{"formula": "bare tungsten(110)", "case": "reaction [CH3O3S]* + Mo(CO)6 → [CH3O3S]Mo(CO)5* + CO at a full inhibitor layer of methanesulfonic acid (bound by MeSO3H → CH3SO3* + ½ H2; 6.1 per nm²), 1.48 nm² periodic slab model", "xc": "r²SCAN+rVV10", "length of the reacting Mo–O bond in the transition-state structure [Å]": 3.23, "length of the reacting Mo–C bond in the transition-state structure [Å]": 3.28}